DFT results

- Co(AsF3)2(AsF6)2 (P21/c): r²SCAN+U+rVV10 elastic constant (C11) 51.3 GPa, elastic constant (C12) 10.7 GPa, elastic constant (C13) 10.9 GPa, elastic constant (C22) 28.4 GPa, elastic constant (C23) 11.5 GPa, elastic constant (C33) 48.8 GPa
- Cs6Bi4O9 (P-1): DFT (r2SCAN) elastic constant (C11) 36.6 GPa, elastic constant (C12) 12.2 GPa, elastic constant (C13) 15.3 GPa, elastic constant (C22) 44.9 GPa, elastic constant (C23) 13.5 GPa, elastic constant (C33) 29.8 GPa
- Y3Al4Sn2 (P-62m): DFT (r2SCAN) elastic constant (C11) 123 GPa, elastic constant (C12) 51.6 GPa, elastic constant (C13) 50.6 GPa, elastic constant (C33) 119 GPa, elastic constant (C44) 55.1 GPa
- Cu3(AsO4)2 (P-1): DFT (r2SCAN) elastic constant (C44) 40.7 GPa, elastic constant (C55) 43.6 GPa, elastic constant (C66) 66.5 GPa, elastic constant (C14) -12.4 GPa, elastic constant (C15) 44.7 GPa, elastic constant (C16) -26.3 GPa
- La6CoRhIr2 (R3): DFT (r2SCAN) elastic constant (C15) 1.3 GPa
- Mg8Cu2Au (C2/m): DFT (r2SCAN) elastic constant (C44) 40.0 GPa, elastic constant (C55) 16.7 GPa, elastic constant (C66) 29.7 GPa, elastic constant (C15) -9.3 GPa, elastic constant (C25) -1.9 GPa, elastic constant (C35) 4.6 GPa
- Ho2CoGe2 (C2/m): DFT (r2SCAN) elastic constant (C46) 2.1 GPa
- Sc2MgGa9 (P4/mmm): DFT (r2SCAN) elastic constant (C11) 115 GPa, elastic constant (C12) 57.4 GPa, elastic constant (C13) 50.1 GPa, elastic constant (C33) 118 GPa, elastic constant (C44) 15.3 GPa, elastic constant (C66) 25.6 GPa
- Zr5Mn4Ir (P4/mmm): DFT (r2SCAN) elastic constant (C11) 169 GPa, elastic constant (C12) 51.0 GPa, elastic constant (C13) 79.0 GPa, elastic constant (C33) 120 GPa, elastic constant (C44) 67.3 GPa, elastic constant (C66) 45.0 GPa
- V5RuSi2 (P-4m2): DFT (r2SCAN) elastic constant (C11) 419 GPa, elastic constant (C12) 137 GPa, elastic constant (C13) 121 GPa, elastic constant (C33) 474 GPa, elastic constant (C44) 128 GPa, elastic constant (C66) 134 GPa
- Sc4Pd3Ag (P4/mmm): DFT (r2SCAN) elastic constant (C11) 160 GPa, elastic constant (C12) 94.2 GPa, elastic constant (C13) 82.3 GPa, elastic constant (C33) 168 GPa, elastic constant (C44) 41.5 GPa, elastic constant (C66) 42.6 GPa
- K3TiCl6 (P21/c): r²SCAN+U+rVV10 elastic constant (C11) 39.2 GPa, elastic constant (C12) 18.0 GPa, elastic constant (C13) 13.6 GPa, elastic constant (C22) 33.7 GPa, elastic constant (C23) 14.7 GPa, elastic constant (C33) 36.0 GPa